Simulation summary

We ran r2SCAN+rVV10 on HgSeCl (P1̄, no. 2) and found that its formation energy from the elements is -0.5 eV per atom.